HfSeS [P-3m1], substitutional bromine on the selenium site (site 1 of 2), on 1 of 16 sublattice sites by r²SCAN+D3(BJ) => lattice parameter a 3.686 Å, lattice parameter c 24.22 Å, average nearest-neighbor distance at the 3-coordinate dopant site 2.773 Å, atomic volume change ΔΩ/Ω_0 -0.197 %
InCu₂Sb [P-6m2], (11-20) facet, 10.5 Å thick layer by PBE => average nearest-neighbor distance ⟨d_NN⟩ 2.605 Å, vertical distance between the film's topmost and bottommost nuclei 8.453 Å, minimum distance between any two atoms 2.492 Å
sodium carbide [I4₁/acd], (110) facet, 11.9 Å thick layer by LAK (remark: doubtful: it includes the strain energy of another functional's geometry) => γ_surf 0.53 J m-2
diiron boride [I4/mcm], neutral vacant iron site, supercell of 24 atoms by r2SCAN => average DOS within approximately ±0.4 eV of the Fermi level 0.472 states/eV per atom, spin polarization ratio near the Fermi energy -31.97 %, total spin magnetic moment of the cell 33.43 μ_B, maximum local spin moment 2.554 μ_B
WSeTe [P-6m2], neutral selenium on the tellurium site, supercell of 24 atoms by PBE0@PBE (remark: doubtful: the step to a band edge, which was taken from another method's bands, may not hold here) => theoretical largest gap near E_F 1.857 eV, theoretical HOMO-LUMO energy gap ΔE_HL 1.857 eV
In₂SeS [R3m] by r²SCAN+D4 => formation energy from the elements -0.71 eV/atom
cadmium oxide [Fm-3m], (001) facet, 11.8 Å thick layer by RPBE => theoretical band gap 0.00 eV [measured: bulk CdO (Fm-3m): optical gap 2.3 eV (direct)]
GeSi7 [R3], neutral Ge vacancy, 32-atom cell, Si-rich by PBEsol => formation energy 2.64 eV
HZO [Pc], (010) facet, 15.1 Å thick layer by SCAN (remark: doubtful: it includes the strain energy of another functional's geometry) => γ_surf 2.08 J m-2
Cd₂SSe [R3m], (11-20) facet, 4.2 Å thick layer by PET-OMAD-S+D3(BJ) (machine-learned potential) => γ_surf 0.52 J m-2
Zr₂Te₃Se, 2D sheet by PBEsol => formation energy from the elements -0.95 eV/atom
LiAg2Cd [P4/mmm] by PBEsol => lattice parameter a 3.205 Å, lattice parameter c 6.427 Å, calculated density 8.428 g/cm³, average nearest-neighbor distance ⟨d_NN⟩ 2.735 Å, minimum distance between any two atoms 2.689 Å